Fm$\bar{3}$m ZrB$_{12}$ (111) on top of R$\bar{3}$m TlSbTe$_2$ (01$\bar{1}$2), coincidence cell 2 by r2SCAN+rVV10 (remark: this method failed a lab check: work of separation) → separation work 1.41 J/m^2
P31c Si$_3$N$_4$ (10$\bar{1}$0) on top of Cmc2$_1$ Zn$_2$PN$_3$ (100) by r2SCAN+rVV10 → separation work 2.81 J/m^2, smallest cross-interface atomic separation 1.66 Å, dipole-induced potential shift at the interface 0.572 eV